DFT results

| compound | symmetry | case | method | remark | result |
|---|---|---|---|---|---|
| In₄TeSe₅ | P1, triclinic | - | r2SCAN+rVV10 | - | magnetic moment per atom 0.0 μB per atom |
| Hf3P | I-4 | - | DFT (r2SCAN) | - | rms group velocity of electrons at the Fermi energy 1.85 10⁵ m/s |
| Li6Co7Al16 | Fm-3m | wavelength: 633, thickness: 10 | PBEsol, for the best-conducting or the mean polarisation | above a zero of ε1 at 1.85 eV that is too damped to count | lowest plasmon energy for the most conductive or the average polarisation 16.92 eV |
| ThGa₂ | I4₁/amd, tetragonal | - | phonons alone in PBEsol, at 300 K | - | electronic mean free path ℓ at T = 300 K 32.7 nm |